Calculated properties

When thermal ALD of Ti5Si3 on Si/Ti-terminated Ti5Si3(0001) from Ti(N(CH3)2)2Cl2, then Si2H6 (doses: 10 Pa for 2 s then 100 Pa for 10 s, with 5 s purges) is calculated with a mean-field microkinetic model on RPBE//rev-vdW-DF2 (worse than guessing on published processes) (remark: this model missed its lab check; growth from the precursor alone may be false; the model has no sink for the precursor's carbon, so any that stays limits growth; no growth of Ti5Si3; that may be false, as this functional puts deposition too far uphill), the net Si loading per cycle at T = 200 °C is 0.00 atoms/nm², the net Ti loading per cycle at T = 200 °C is 0.00 atoms/nm², the net Si loading per cycle at T = 300 °C is 0.00 atoms/nm² and the net Ti loading per cycle at T = 300 °C is 0.00 atoms/nm².